Computed values

crystal; space group; functional; alloy formation enthalpy from the P3m1 parent compounds HgSnS and HgPbS [meV atom⁻¹]
PbSnHg2S2; Pm, no. 6; rev-vdW-DF2; -3.472